Simulation summary

Zr2ZnGa [P4/mmm, #123] by r²SCAN => density of states within about 0.2 eV of the Fermi level 0.741 states/eV per atom, mean Fermi velocity 3.517 10⁵ m/s, Drude plasma energy (mean over directions) 4.105 eV, Drude plasma energy (in the basal plane) 4.700 eV, Drude plasma energy (along c) 2.526 eV, resistivity times mean free path, ρλ (mean over directions) 11.96 10⁻¹⁶ Ω m²
CrB-type YSi [Cmcm, #63], -1.5% axial strain in the [010] direction by optPBE-vdW => density of states within about 0.2 eV of the Fermi level 0.523 states/eV per atom, mean Fermi velocity 4.376 10⁵ m/s, energy relative to the unstrained cell 3.054 meV/atom, uniaxial stress, positive in tension -3.003 GPa
B2 CoGa, +1% axial strain in the [001] direction by DFT-LDA (remark: doubtful: the average over energy may be far from the value at the Fermi level itself, and can even change the other way) => density of states within about 0.2 eV of the Fermi level 0.672 states/eV per atom, mean Fermi velocity 2.781 10⁵ m/s
Ga2Al2N3P [P3m1, #156] by HSE12s => density of states within about 0.2 eV of the Fermi level 0.022 states/eV per atom
Mo3Nb [Cmcm] by r2SCAN+D3(BJ)-ATM+SOC => density of states within about 0.2 eV of the Fermi level 0.449 states/eV per atom
NbW3Ti2C3 [P3m1] by HSE => density of states within about 0.2 eV of the Fermi level 0.354 states/eV per atom
Zr2Ti2PbGa [I4mm, #107] by WC => density of states within about 0.2 eV of the Fermi level 1.054 states/eV per atom, spin polarisation near the Fermi level -2.60 %, largest spin moment on one atom 0.430 μB
CoPdGe4 [R-3m, #166], under biaxial strain of -2% in the (0001) plane by MGGAC => density of states within about 0.2 eV of the Fermi level 0.280 states/eV per atom
WZr3Si3Ge [Pm] by DFT-LDA => density of states within about 0.2 eV of the Fermi level 0.539 states/eV per atom
Rh2PtNiAl4 [R-3m], +3% shear strain between [1-100] and [0001] by BEEF-vdW => density of states within about 0.2 eV of the Fermi level 0.556 states/eV per atom, energy relative to the unstrained cell 0.513 meV/atom, shear stress 0.453 GPa
ZrTa2TiSi2 [Cm, #8] by r2SCAN+SOC => density of states within about 0.2 eV of the Fermi level 0.565 states/eV per atom
W3Ag [Pm-3m, #221] by GGA-PBEsol => density of states within about 0.2 eV of the Fermi level 0.556 states/eV per atom, mean Fermi velocity 6.336 10⁵ m/s, Drude plasma energy (mean over directions) 6.471 eV, resistivity times mean free path, ρλ (mean over directions) 8.165 10⁻¹⁶ Ω m²
Hf2Ir6C [Fm-3m] by r²SCAN => density of states within about 0.2 eV of the Fermi level 0.403 states/eV per atom
MgYCu4 [F-43m] by r2SCAN-L => density of states within about 0.2 eV of the Fermi level 0.441 states/eV per atom
Y2ZnIn [Amm2, #38] by HSE12 => density of states within about 0.2 eV of the Fermi level 0.481 states/eV per atom, mean Fermi velocity 4.549 10⁵ m/s
Hf2InN [R3m, #160] by LAK => density of states within about 0.2 eV of the Fermi level 0.342 states/eV per atom, mean Fermi velocity 5.405 10⁵ m/s
MoRh [P21/m, #11], lattice parameters set to TaRh values by GGA-PBEsol => density of states within about 0.2 eV of the Fermi level 0.873 states/eV per atom, mean Fermi velocity 4.361 10⁵ m/s, Drude plasma energy (mean over directions) 6.090 eV, resistivity times mean free path, ρλ (mean over directions) 7.171 10⁻¹⁶ Ω m²
Nb2Ru [I4/mmm, #139] by WC+SOC => density of states within about 0.2 eV of the Fermi level 0.929 states/eV per atom, mean Fermi velocity 3.920 10⁵ m/s
Bi3GaO [Pm-3m] by PBEsol+SOC => density of states within about 0.2 eV of the Fermi level 0.432 states/eV per atom
AlSc2Zr [P4/mmm, #123] by r2SCAN+SOC => density of states within about 0.2 eV of the Fermi level 0.815 states/eV per atom, mean Fermi velocity 3.095 10⁵ m/s
Cu3Au-type CrPt3, under biaxial strain of +1.5% in the (001) plane by DFT-LDA => density of states within about 0.2 eV of the Fermi level 1.172 states/eV per atom, mean Fermi velocity 2.914 10⁵ m/s, spin polarisation near the Fermi level 59.54 %, largest spin moment on one atom 2.482 μB, energy relative to the unstrained cell 7.179 meV/atom, mean in-plane stress, positive in tension 5.346 GPa [experiment: unstrained CrPt3 (Pm-3m): ordered moment 2.22 μB (for Cr, 300 K, ordered alloy)]
TaW2 [Cmcm, #63], lattice parameters set to TaNb2 values by SG4 => density of states within about 0.2 eV of the Fermi level 0.483 states/eV per atom
PbHgSeTe [P-6m2, #187] by v2-sregTM => density of states within about 0.2 eV of the Fermi level 0.120 states/eV per atom
HfTa2NbC4 [Pmmm, #47] by SG4 => density of states within about 0.2 eV of the Fermi level 0.308 states/eV per atom